Calculations on the Σ83 (119)[1-10] symmetric tilt grain boundary in fcc Au with PBEsol + Landauer transport (remark: the same calculation in r2SCAN missed its lab check; may include another fault beside the boundary; a lower structure may exist; may depend on the cell's size) yield a specific resistance of 0.152 fΩ m², a 1 − T̄ (T̄ = mean electron transmission probability) of 11.7 % and an area-normalised Landauer conductance, G/A of 0.7708 ×10¹⁵ S/m².
With ωB97X-D3(BJ), we obtain for gaseous Si(NH2)(OMe)2⁺ (singlet, cation of: amidodimethoxosilicon) a zero-point energy correction of 3.097 eV.